First-principles data

Within r2SCAN, Nb5Se4 [I4/m, tetragonal] is found to have a formation energy per atom of -0.80 eV/atom.

Li3Pt2Bi [P-4m2, tetragonal] was studied in PBE, where its formation energy per atom equals -0.30 eV/atom.

Within r2SCAN+D4, NH4GeBr3 [R3m, rhombohedral] is found to have a formation energy per atom of -0.57 eV/atom.

NiAs-type manganese monoselenide [P6_3/mmc, hexagonal] was studied in r2SCAN+rVV10, where its formation energy per atom equals -0.93 eV/atom. Experimentally, MnSe (α, Fm-3m) has a formation enthalpy of -171.5 kJ/mol (298.15 K).

Zr2Nb2MoAl [Ama2, orthorhombic] was studied in PBEsol, where its formation energy per atom equals -0.18 eV/atom.

NiSe [R3m] was studied in r2SCAN+rVV10, where its formation energy per atom equals -0.35 eV/atom. Measurements on NiSe (phase not stated) find a formation enthalpy of -14.7 kcal/mol (precipitated).

Nb3GaB4 [P-6m2, hexagonal] was studied in r2SCAN, where its formation energy per atom equals -0.73 eV/atom.

TlTaSe2 [P6_3/mmc, hexagonal] was studied in r2SCAN, where its formation energy per atom equals -0.77 eV/atom.

LaBeSiH [P4/nmm, tetragonal] was studied in r2SCAN, where its formation energy per atom equals -0.58 eV/atom.

LuZrS2 [R-3m] was studied in r2SCAN, where its formation energy per atom equals -1.83 eV/atom.

Within r2SCAN, SrSn2As2 [R-3m, rhombohedral] is found to have a formation energy per atom of -0.63 eV/atom.

AgRhS2 [P-3m1, trigonal] was studied in r2SCAN, where its formation energy per atom equals -0.39 eV/atom.